Computed values

Si dangling bond with mixed Ge/O/Si backbonding near the interface of a HfO2/SiO2 stack on Si0.5Ge0.5(001) pseudomorphic to Si, 0.4 Å into the Si0.5Ge0.5 from interface 4, the lower (001) face of Si0.5Ge0.5 against SiO2, total charge 0, reaction: among the atoms of Si• + HF, a step that breaks Hf-F and forms Si-F by r2SCAN+rVV10 (remark: one path at one site in one model; the products have a lower arrangement; not checked against measurements) => EFS − E(DB⁰) − E(HF, gas) -1.30 eV
SiO2 on (001) silicon (model 2), Si dangling bond (backed by three Si, a model of the Pb1 centre) near the interface, 1.1 Å into the Si from interface 2, total charge 0, reaction: Si• + HF → Si-F + H by RPBE (remark: one path at one site in one model; the released atom ends up bonded, not free; an end point may not be fully relaxed; the products have a lower arrangement; not checked against measurements) => EFS − E(DB⁰) − E(HF, gas) 0.22 eV